{"formula": "the reaction CCHC(C)O* → CHC* + CCO* on Ru(10-11)", "xc": "rev-vdW-DF2", "remark": "not checked against measurements", "ΔrE for separately adsorbed species [eV]": -0.35}